According to r2SCAN+rVV10, a shorted capacitor of wurtzite Ga0.67Sc0.33N (0001) between Au(111) electrodes (8 cation planes thick, ordered alloy with zigzag chains of the rarer cation, fcc Au strained to fit the film, abrupt single-domain model, planes counted from the interface that the polarization points away from) (remark: not checked against measurements) has a DOS(EF) of cation plane 7 of 0.0064 per eV per cation and a DOS(EF) of cation plane 8 of 0.031 per eV per cation.
According to r2SCAN+rVV10, a short-circuited TiB₂(0001)/HfO₂(001)/TiB₂(0001) capacitor with a polar Pca2_1 film and Ti-terminated electrodes (8 cation planes thick, AlB2-type TiB2 strained to fit the film, abrupt single-domain model, polarization counted from cubic fluorite, planes counted from the interface that the polarization points away from) (remark: not checked against measurements) has a DOS(EF) of cation plane 7 of 0.066 per eV per cation and a DOS(EF) of cation plane 8 of 0.29 per eV per cation.
According to r2SCAN+rVV10, a shorted capacitor of tetragonal (P4mm) BaTiO3 (001) between Al(001) electrodes (16 cation planes thick, ending in TiO2 below and BaO above, fcc Al strained to fit the film, started as one domain, polarized toward the top interface, polarity named as it started, planes counted from the interface that the polarization points away from) (remark: not checked against measurements; the film split into two opposed domains, so its polarization and field are only means; an electrode reconstructed) has a DOS(EF) of cation plane 7 of 0.90 per eV per cation, a DOS(EF) of cation plane 8 of 0.013 per eV per cation, a DOS(EF) of cation plane 9 of 1.1 per eV per cation, a DOS(EF) of cation plane 10 of 0.013 per eV per cation, a DOS(EF) of cation plane 11 of 0.90 per eV per cation and a DOS(EF) of cation plane 12 of 0.010 per eV per cation.
At the r2SCAN+rVV10 level, a shorted thin-film capacitor of wurtzite-structured Zn₀.₆₇Mg₀.₃₃O(0001) with Ni-terminated NiAl(001) as top and bottom electrodes (8 cation planes thick, ordered alloy with zigzag chains of the rarer cation, CsCl-type NiAl strained to fit the film, abrupt single-domain model, planes counted from the interface that the polarization points away from) (remark: not checked against measurements) shows a DOS(EF) of cation plane 7 of 0.0073 per eV per cation and a DOS(EF) of cation plane 8 of 0.033 per eV per cation.
At the r2SCAN+rVV10 level, the Ta(111)/wz-Al₀.₈₆B₀.₁₄N(0001)/Ta(111) heterostructure under short-circuit conditions (8 cation planes thick, ordered alloy with zigzag chains of the rarer cation, bcc Ta strained to fit the film, single domain, planes counted from the interface that the polarization points away from) (remark: not checked against measurements; an electrode reconstructed; an interface reacted) shows a DOS(EF) of cation plane 7 of 0.0049 per eV per cation and a DOS(EF) of cation plane 8 of 0.029 per eV per cation.
According to r2SCAN+rVV10, the short-circuited ZrB₂/wz-Ga₀.₆₇Sc₀.₃₃N/ZrB₂ heterostructure (Zr-terminated electrodes, all layers (0001)-oriented) (8 cation planes thick, ordered alloy with zigzag chains of the rarer cation, AlB2-type ZrB2 strained to fit the film, single domain, planes counted from the interface that the polarization points away from) (remark: not checked against measurements; an interface reacted) has a DOS(EF) of cation plane 7 of 0.071 per eV per cation and a DOS(EF) of cation plane 8 of 0.19 per eV per cation.
At the r2SCAN+rVV10 level, a shorted capacitor of polar (Pca21) Hf0.5Zr0.5O2 (001) between Mo(110) electrodes (8 cation planes thick, ordered alloy, bcc Mo strained to fit the film, abrupt single-domain model, polarization counted from cubic fluorite, polarized from bottom to top, with one added O atom between cation planes 7 and 8 from the bottom, one per 79 Å², neutral cell, planes counted from the interface that the polarization points away from) (remark: not checked against measurements; the defect may be spread over several sites) shows a DOS(EF) of cation plane 7 of 0.0076 per eV per cation and a DOS(EF) of cation plane 8 of 0.15 per eV per cation.
According to r2SCAN+rVV10, a metal-ferroelectric-metal stack of (001)-oriented P4mm PbTiO₃ and Au(001) electrodes at zero bias (17 cation planes thick, ending in TiO2, fcc Au strained to fit the film, abrupt single-domain model, planes counted from the interface that the polarization points away from) (remark: not checked against measurements; the electrode is strained by up to 5.7%) has a DOS(EF) of cation plane 7 of 3e-06 per eV per cation, a DOS(EF) of cation plane 8 of 1.2e-06 per eV per cation, a DOS(EF) of cation plane 9 of 3.1e-06 per eV per cation, a DOS(EF) of cation plane 10 of 2e-06 per eV per cation, a DOS(EF) of cation plane 11 of 5.5e-05 per eV per cation and a DOS(EF) of cation plane 12 of 2.5e-05 per eV per cation.